GGA-PBEsol run on Ca4Cs2KRbSb4 (I4mm), -1.5% strain along [100], no Poisson relaxation finished: energy relative to the unstrained structure = 1.088 meV per atom, uniaxial stress σ (positive in tension) = -0.585 GPa
HSE run on AlInMg (Imma) finished: formation energy per atom = 0.1 eV per atom
HSE run on CaSe4Sn3 (Cmmm) finished: formation energy per atom = -0.8 eV per atom
SCAN run on Al2InZr (I-4m2) finished: atomic volume = 19 A^3/atom